Simulation summary

compound & symmetry & method & result \\
\hline
Ti$_{2}$NiB$_{2}$ & Cmmm & r²SCAN & wavelength (dip in reflectance) 690 nm; reflectance (dip in reflectance) 45 % \\
Rb2Hg2UBr6 & C2/m & HSE & computed least direct gap 2.42 eV \\
Ca$_{2}$CdSnBr$_{8}$ & P2/m & r2SCAN with spin–orbit coupling & r2SCAN gap with the coupling 2.91 eV \\
Ba$_{2}$MgMoO$_{6}$ & Fm$\bar{3}$m & r2SCAN shifted to the HSE06 gap & onset of direct absorption at 10 per μm 4.10 eV; direct absorption at 589 nm 0.00 per μm; efficiency of an ideal solar cell 0.5 μm thick by direct absorption 0.5 % \\
HfZrNiP & P2$_{1}$/m & r²SCAN & resistivity times mean free path along worst axis 47.6 ×10⁻¹⁶ Ω m² \\
KPbAsCl$_{6}$ & P312 & r2SCAN+rVV10 & band centre from the valence band top (filled shells, As 4s) -8.93 eV; electrons per atom (filled shells, As 4p) 2.2; electrons per atom (filled shells, Cl 3p) 5.5; band centre from the valence band top (filled shells, Cl 3p) -1.92 eV \\
K$_{2}$Zn$_{2}$MnS$_{4}$ & C2/m & r2SCAN shifted to the HSE06 gap & refractive index at 589 nm (nearly perpendicular to the ab plane) 2.16; refractive index at 589 nm (along b) 2.23; refractive index at 589 nm (at 4° from a) 2.25 \\
CsSrIrH6 & P312 & r²SCAN & nearest neighbours (Ir–H) 1.67 Å; nearest neighbours (Sr–H) 2.44 Å; nearest neighbours (Cs–H) 2.97 Å \\
SrAuIn & P$\bar{6}$m2 & r²SCAN & colour CIELAB (L*) 81; colour CIELAB (a*) 5; colour CIELAB (b*) 3; colour CIELAB (C*) 6 \\
Ca$_{8}$Bi$_{5}$P & I$\bar{4}$ & r2SCAN+rVV10 & formation energy -1.1 eV per atom \\
KTl$_{2}$BiI$_{6}$ & R3 & r2SCAN+rVV10 & energy above hull 53 meV/atom; cohesive energy 2.48 eV/atom; density 5.16 g/cm³; formation energy with spin-orbit coupling -0.718 eV/atom \\
Mn$_{3}$Pd$_{4}$Sn & I4/mmm & r²SCAN & formation energy -0.5 eV per atom \\
Li$_{3}$RhO$_{4}$ & C2/m & r²SCAN & energy above hull 0.0 meV/atom; cohesive energy 4.30 eV/atom; density 4.44 g/cm³ \\
CaMg7Si8O24 & P1 & r²SCAN & volume 11 Å³ per atom \\
TiRh$_{3}$Ga$_{2}$ & P4/mmm & r²SCAN & nearest neighbours (Rh–Ga) 2.59 Å; nearest neighbours (Ti–Rh) 2.70 Å \\
Ca$_{2}$YVO$_{6}$ & P2$_{1}$/c & r²SCAN & volume 12 Å³ per atom \\